formula; case; theory; remark; isotropic ¹³C hyperfine coupling a [MHz]; axial ¹³C hyperfine coupling b (A∥ = a + 2b) [MHz]
4H-carborundum; molybdenum in an interstitial position, 4H polytype, charge +1, spin 1/2, about C3v symmetry, nucleus: C with 4 Si at 1.83 to 2.06 Å and 1 Mo at 2.19 Å, 2.19 Å from the atom with the most spin, mean of 3 alike; r2SCAN on HSE06 geometries; in a test radical the isotropic part was over 25% off the all-electron value; 5.42; 5.63